Calculations on Zn(C2H5)2/Re(0001) (clean surface) (coverage 0.95 per nm², reacted: split into ZnC2H5 (on Re) and C2H5 (on Re), 1 Zn-C bond opened) with rev-vdW-DF2 yield a shortest bond from adsorbate Zn to surface Re of 2.71 Å.
Calculations on a Ga interstitial (Ga_i) in cubic trinickel silicide (#221) with PBEsol on r2SCAN geometries (remark: not checked against measurements; it pushes an atom of Si off its site) yield a solution energy (against bulk Ga) of 3.47 eV.
With binary-encounter-Bethe (BEB) theory on G0W0 levels//ωB97X-D3(BJ), we obtain for gaseous Sb(NEtMe)2(OH) (name: bis(ethylmethylamido)(hydroxo)antimony) (remark: not checked against measurements) a total electron-impact ionization cross section at 10 eV of 0.601 Å², a total electron-impact ionization cross section at 12 eV of 1.64 Å², a total electron-impact ionization cross section at 15 eV of 4.54 Å², a total electron-impact ionization cross section at 20 eV of 11.0 Å², a total electron-impact ionization cross section at 30 eV of 20.4 Å² and a total electron-impact ionization cross section at 50 eV of 28.0 Å².
With r2SCAN meta-GGA, we obtain for a pair of substitutional manganese (replacing copper) and interstitial nitrogen atoms in tetragonal copper dialuminide (#140) (θ-phase, 96 lattice sites per supercell, pair distance 2.98 Å, sharing 2 host neighbours, N sitting next to 4 Al atoms) a shortest N-Al distance of 1.90 Å.
Calculations on Hf-substituted Ruddlesden-Popper Sr5Ti4O13 (1 Hf on Ti sites per 2 f.u.) (zero-stress equilibrium, P1 structure, high-symmetry RP parent axes a ≤ b) with DFT (PBEsol) (remark: the same calculation in r2SCAN+rVV10 missed its lab check; functionals disagree on whether it's polar; the cell is polar, so this may be a frozen ferroelectric's response) yield a soft-mode frequency along a of 37 cm-1, a soft-mode frequency along b of 37 cm-1, a soft-mode frequency along c of 206 cm-1, a soft-mode share of the ionic permittivity along a of 0.13, a soft-mode share of the ionic permittivity along b of 0.13 and a soft-mode share of the ionic permittivity along c of 0.19.
With r2SCAN-D4//ωB97X-D3(BJ), we obtain for the gas-phase dissociative ionization e⁻ + Pt(CO)3(NMe3) → Pt(CO)3 + NMe3⁺ + 2 e⁻ (remark: not checked against measurements) a thermochemical threshold energy at 0 K of 7.98 eV.
With TASK on r2SCAN geometries, we obtain for InSb (F-43m) with C on 1.56% of the Sb sites (2.3×10²⁰ cm⁻³) (periodic array of neutral dopants, at the undoped r2SCAN+rVV10 lattice, no spin-orbit coupling) (remark: the same calculation in HSE06 missed its lab check) a rise of the absorption edge of 0.120 eV, an optical effective mass of the holes of 0.361 m_e and a unscreened plasma energy of 0.928 eV.
With CCSD(T)//ωB97X-D3(BJ), we obtain for the gas-phase oxidative addition of CH3OH to RhCl(PF3) to form RhH(CH3O)Cl(PF3) (remark: the same calculation in ωB97M-V missed its lab check on activation energies; its basis overbinds saddles with such heavy atoms, so the barrier is probably too low) an activation enthalpy at 298 K (from separated reactants, singlet path) of -12.9 kJ/mol.
Calculations on N on O's site in amorphous In-Zn oxide (In:Zn = 5:1) (at an O site originally bonded to In at 2.05 Å, In at 2.09 Å, In at 2.09 Å) with HSE06 (relaxed in HSE06) (remark: a learned potential made the glass; not checked against measurements, and a related check on crystals missed; the RPA puts such levels lower in energy; one site in one model; may include the glass's own relaxation; includes a lasting rearrangement of the glass) yield a transition level below conduction band (+1/-1) of 0.37 eV.
Calculations on an O atom (bonded to 1 In and 3 Zn at 1.93 to 2.18 Å) in a-InZnO (In:Zn = 1:5) (defect-free, melt-quenched sample 3) with r2SCAN with semicore states (remark: such values missed their lab check; a learned potential made the glass) yield a quadrupole coupling C_Q of ¹⁷O of -4.61 MHz.
With r2SCAN meta-GGA, we obtain for an O atom (bonded to 2 Ga and 1 Zn; 2.48 Å from the defect) at an O vacancy holding one H (charge -1; as H on metal; the missing O was bonded to 2 Ga and 1 Zn; nearest metals Ga at 1.5 Å, Ga at 1.7 Å, Zn at 2.3 Å, Ga at 3.2 Å and Ga at 3.3 Å) in amorphous In-Ga-Zn-O (In:Ga:Zn = 1:3:2) (remark: not checked against measurements; a learned potential made the glass; metals trap two of the electrons, and in HSE06 such forms are almost never as stable as charge +1; without the cell's charged background, about 0.2 eV higher per unit of positive charge; with the core hole its sign may differ) an initial-state O 1s binding-energy shift (relative to its element's mean in the defect-free film) of 0.18 eV and an initial-state O 1s binding-energy shift (relative to the same atom without the defect) of -0.27 eV.
With LAK ΔSCF on r2SCAN geometries, we obtain for an O atom (bonded to 3 Zr at 2.00 to 2.25 Å; 1.9 Å from the defect's centre; 5.3 Å into the amorphous ZrO2 from the electrode's outer plane) at an O vacancy (4.1 Å into the amorphous ZrO2 from the electrode's outer plane) in a stack of amorphous ZrO2 between TiN(001) electrodes with 5.2 more O per nm² (remark: atoms' shifts narrowly missed their lab check; one small model of the interface; includes a wider rearrangement of the stack; atoms move off their sites; a lower structure may be missing; the shift's zero is unsure by a few tenths of an eV) a core-level O 1s binding-energy shift (relative to the mean line 3 to 5.5 Å from the metal in the amorphous ZrO2 without the defect) of -0.09 eV.